Simulation summary

gas-phase reaction Al(CH3CH(CH2)CH3)2(acac) → Al(CH3CH(CH2)CH3)(acac)(CH3) + CH3CHCH2, acac: acetylacetonate by CCSD(T)//PBE0-D3(BJ) (remark: the same calculation in ωB97M-V missed its lab check on main-group barriers) -> activation enthalpy of an individual reaction step at 298 K 248.1 kJ mol⁻¹
gas-phase reaction La(OEt)3 → La(OH)(OEt)2 + C2H4 by r2SCAN-D4//PBE0-D3(BJ) (remark: not checked against measurements) -> single-step barrier height in enthalpy at 298 K 264.7 kJ mol⁻¹
gas-phase reaction between WO2Cl2 and HCl yielding the addition product WO(OH)Cl3 by PBE0-D3(BJ)//ωB97X-D3(BJ) (remark: not checked against measurements; part of the path wasn't followed, so the barrier may be higher) -> enthalpy of activation at 298 K (singlet pathway, from separated reactants) 26.3 kJ mol⁻¹
gas-phase reaction HfCp2Cl2 + HOSiH2OSiH2OH → Hf(OSiH2OSiH2OH)Cp2Cl + HCl, path: proton relay through the neighboring OH; second reactant: a molecular model of a pair of neighbouring silanols; surface modeled: silica by PBE0-D3(BJ)//ωB97X-D3(BJ) (remark: not checked against measurements; the direct proton transfer may be lower) -> enthalpy of activation at 298 K (singlet pathway, from separated reactants) 4.6 kJ mol⁻¹
gas-phase reaction SiHMe(OEt)2 → Si(OEt)2 + CH4 by ωB97M(2)//PBE0-D3(BJ) (remark: the same calculation in ωB97M-V missed its lab check) -> single-step barrier height in enthalpy at 298 K 364.0 kJ mol⁻¹
formation of PtH2Cl2(CO)2 from PtCl2(CO)2 and H2 by gas-phase oxidative addition by r2SCAN-D4//ωB97X-D3(BJ) (remark: the same calculation in ωB97M-V missed its lab check on activation energies) -> enthalpy of activation at 298 K (singlet pathway, from separated reactants) 142.4 kJ mol⁻¹
gas-phase reaction NiF2 + SiH4 → NiHF + SiH3F by r2SCAN-D4//PBE0-D3(BJ) (remark: not checked against measurements; oxidative addition wasn't searched) -> one-step enthalpic barrier at 298 K, measured from the isolated reactants -5.3 kJ mol⁻¹
gas-phase reaction Al(CH3CH(CH3)O)(CH3)2 + cyclo[OSiH2OSiH2OSiH2] → Al(OSiH2OSiH2OSiH2CH3)(CH3CH(CH3)O)(CH3), second reactant: a molecular model of a siloxane ring of three Si; surface modeled: silica by ωB97M-V//ωB97X-D3(BJ) (remark: not checked against measurements) -> enthalpy of activation at 298 K (singlet pathway, from separated reactants) 26.6 kJ mol⁻¹
gas-phase abstraction Ru(cymene)(tmm) + H → Ru(cyclo[C(CH(CH2)(CH3))CHCHC(CH3)CHCH])(tmm) + H2, cymene: p-cymene, tmm: trimethylenemethane by PBE0-D3(BJ)//ωB97X-D3(BJ) (remark: the same calculation in ωB97M-V missed its lab check on activation energies) -> Δ‡H at 298 K (doublet PES, referenced to separated reactants) 25.6 kJ mol⁻¹
gas-phase reaction MoOF4 + Si(OCH3)(OSiH3)3 → MoO(OSi(OSiH3)3)F3 + CH3F, second reactant: a molecular model of a methoxy group; surface modeled: silica by r2SCAN-D4//ωB97X-D3(BJ) (remark: not checked against measurements) -> enthalpy of activation at 298 K (singlet pathway, from separated reactants) 173.9 kJ mol⁻¹
gas-phase ligand exchange Ti(N(CH3)2)4 + Si2H6 → TiH(N(CH3)2)3 + CH3N(CH3)SiH2SiH3 by PBE0-D3(BJ)//ωB97X-D3(BJ) (remark: not checked against measurements; the saddle lies below the separated products) -> enthalpy of activation at 298 K (singlet pathway, from separated reactants) 33.5 kJ mol⁻¹
gas-phase reaction Hf(iPr)Cl3 → HfHCl3 + propene by CCSD(T)//PBE0-D3(BJ) (remark: not checked against measurements) -> single-step barrier height in enthalpy at 298 K 128.3 kJ mol⁻¹
gas-phase reaction MoOF4 + SiF(OH)(OSiH3)2 → MoO(OSiF(OSiH3)2)F3 + HF, second reactant: a molecular model of a silanol beside a fluoride; surface modeled: silica by r2SCAN-D4//ωB97X-D3(BJ) (ωB97X-V for some structures) (remark: not checked against measurements) -> enthalpy of activation at 298 K (singlet pathway, from separated reactants) 7.1 kJ mol⁻¹
gas-phase reaction SiCl3(CH2CH2CH3) + Si(OH)(OSiH3)3 → Si(OSiH3)3(OSiCl2(CH2CH2CH3)) + HCl, second reactant: a molecular model of a lone silanol; surface modeled: silica by PW6B95-D3(BJ)//ωB97X-D3(BJ) (remark: not checked against measurements; part of the path wasn't followed, so the barrier may be higher) -> enthalpy of activation at 298 K (singlet pathway, from separated reactants) 41.2 kJ mol⁻¹
reaction of Si(OCH3)4 with SiH4 to form CH3OSi(OCH3)(SiH3)OCH3 and CH3OH in the gas phase by PW6B95-D3(BJ)//ωB97X-D3(BJ) (remark: not checked against measurements) -> enthalpy of activation at 298 K (singlet pathway, from separated reactants) 247.5 kJ mol⁻¹
the gas-phase ligand exchange NbBr5 + SiH3N(CH3)2 → Nb(N(CH3)2)Br4 + SiH3Br by PBE0-D3(BJ)//ωB97X-D3(BJ) (remark: not checked against measurements) -> enthalpy of activation at 298 K (singlet pathway, from separated reactants) 22.6 kJ mol⁻¹
gas-phase reaction Ru(dmbd)(CO)2 + Si(OH)(NH2)3 → RuH(OSi(NH2)3)(dmbd)(CO)2, second reactant: a molecular model of a silanol on nitride; surface modeled: silicon nitride; dmbd: 2,3-dimethylbutadiene by PW6B95-D3(BJ)//ωB97X-D3(BJ) (remark: not checked against measurements; part of the path wasn't followed, so the barrier may be higher) -> enthalpy of activation at 298 K (singlet pathway, from separated reactants) 85.0 kJ mol⁻¹
gas-phase reaction HfCl4 + NH3 → HfCl3(NH2) + HCl by ωB97M-V//PBE0-D3(BJ) (remark: not checked against measurements; the saddle lies below the separated products; the barrier from the reactants' complex may be much higher) -> one-step enthalpic barrier at 298 K, measured from the isolated reactants 69.9 kJ mol⁻¹, one-step free-energy barrier at T = 298 K and p = 1 bar, measured from the isolated reactants 109 kJ mol⁻¹, one-step free-energy barrier at T = 500 K and p = 1 bar, measured from the isolated reactants 136 kJ mol⁻¹, one-step free-energy barrier at T = 700 K and p = 1 bar, measured from the isolated reactants 163 kJ mol⁻¹
gas-phase reaction AlH2(Me-amd) → AlH2(CH3) + CH3NCNCH3, Me-amd: N,N'-dimethylacetamidinate by PBE0-D3(BJ) (remark: the same calculation in ωB97M-V missed its lab check on main-group barriers; the saddle lies below the separated products; a bond opens before this saddle, over an unknown barrier) -> activation enthalpy of an individual reaction step at 298 K 247.9 kJ mol⁻¹, one-step entropy of activation (298 K, 1 bar) 5 J/(mol K)
gas-phase reaction NiHF → Ni + HF by PBE0-D3(BJ) (remark: not checked against measurements) -> single-step barrier height in enthalpy at 298 K 180.8 kJ mol⁻¹, activation entropy ΔS‡ at T = 298 K and p = 1 bar for a single step 1 J/(mol K)
gas-phase reaction AlH2(OEt) → AlH + EtOH by r2SCAN-D4//PBE0-D3(BJ) (remark: not checked against measurements) -> single-step barrier height in enthalpy at 298 K 279.8 kJ mol⁻¹
the gas-phase silylation CuCl + Si2Cl6 → Cu(SiCl3) + SiCl4 by PBE0-D3(BJ)//ωB97X-D3(BJ) (remark: not checked against measurements) -> enthalpy of activation at 298 K (singlet pathway, from separated reactants) -13.9 kJ mol⁻¹
gas-phase reaction MoO2F2 + H2 → MoO2HF + HF by ωB97M(2)//PBE0-D3(BJ) (remark: not checked against measurements) -> one-step enthalpic barrier at 298 K, measured from the isolated reactants 157.6 kJ mol⁻¹
gas-phase reaction Rh(EtCp)(chd) → Rh(cyclo[CH2CHCHCHCHCH]) + cyclo[C(CH2CH3)CHCH2CHCH], chd: 1,3-cyclohexadiene by CCSD(T)//PBE0-D3(BJ) (remark: the same calculation in ωB97M-V missed its lab check on main-group barriers; the saddle lies below the separated products; a bond opens before this saddle, over an unknown barrier) -> activation enthalpy of an individual reaction step at 298 K 301.1 kJ mol⁻¹
the gas-phase abstraction ScBr3 + SiH3 → ScBr2 + SiH3Br by PW6B95-D3(BJ)//ωB97X-D3(BJ) (remark: the same calculation in ωB97M-V missed its lab check on activation energies; the saddle lies below the separated products) -> Δ‡H at 298 K (doublet PES, referenced to separated reactants) -40.7 kJ mol⁻¹
gas-phase reaction TaBr5 + H2S → TaBr4(SH) + HBr by PBE0-D3(BJ) (remark: not checked against measurements; the saddle lies below the separated products; the barrier from the reactants' complex may be much higher) -> one-step enthalpic barrier at 298 K, measured from the isolated reactants 13.0 kJ mol⁻¹, ΔS_act at 298 K, 1 bar (one step, reactants at infinite separation) -152 J/(mol K)
gas-phase reaction BCl3 + H2O → BCl2(OH) + HCl by CCSD(T)//PBE0-D3(BJ) (remark: not checked against measurements; the barrier from the reactants' complex may be much higher) -> one-step enthalpic barrier at 298 K, measured from the isolated reactants 45.7 kJ mol⁻¹
reaction of HfI4 with N2H4 to form Hf(NH2NH)I3 and HI in the gas phase by ωB97M-V//ωB97X-D3(BJ) (remark: this method missed its lab check on activation energies; the saddle lies below the separated products) -> enthalpy of activation at 298 K (singlet pathway, from separated reactants) -10.1 kJ mol⁻¹
gas-phase reaction Al(CH3CH(CH2)CH3)2(CH2CHCH2) → Al(CH3CH(CH2)CH3)(CH2CHCH2)(CH3) + CH3CHCH2 by r2SCAN-D4//PBE0-D3(BJ) (remark: the same calculation in ωB97M-V missed its lab check on main-group barriers; a bond opens before this saddle, over an unknown barrier) -> activation enthalpy of an individual reaction step at 298 K 136.8 kJ mol⁻¹
reaction of Zn(C2H5)2 with SiH2Cl2 to form Zn(SiHCl2)(C2H5) and C2H6 in the gas phase by PBE0-D3(BJ)//ωB97X-D3(BJ) (remark: not checked against measurements) -> enthalpy of activation at 298 K (singlet pathway, from separated reactants) 129.4 kJ mol⁻¹
gas-phase reaction BBr3 + HF → BFBr2 + HBr by PBE0-D3(BJ) (remark: not checked against measurements; the barrier from the reactants' complex may be much higher) -> one-step enthalpic barrier at 298 K, measured from the isolated reactants 48.5 kJ mol⁻¹, ΔS_act at 298 K, 1 bar (one step, reactants at infinite separation) -135 J/(mol K)
the gas-phase reaction Te(OtBu)2 → Te(OH)(OtBu) + Me2C=CH2 by CCSD(T)//PBE0-D3(BJ) (remark: not checked against measurements) -> single-step barrier height in enthalpy at 298 K 225.9 kJ mol⁻¹